Computed values

L21 LuCu2In, (110) slab, 7.0 Å thick by PBE+D3(BJ) => work function Φ 3.90 eV
In [Im-3m], (111) surface, 18.7 Å film by PBEsol => work function Φ 3.81 eV; vs measured: In (phase not stated): work function 4.12 eV (polycrystal or average over low-index faces)
Au-Cu compound Au4Cu [No. 12], (001) slab, 17.5 Å thick by PBE => work function Φ 4.99 eV
Zr-Pt-Zn compound Zr4PtZn [No. 12], (100) slab, 21.4 Å thick by LDA => work function Φ 4.25 eV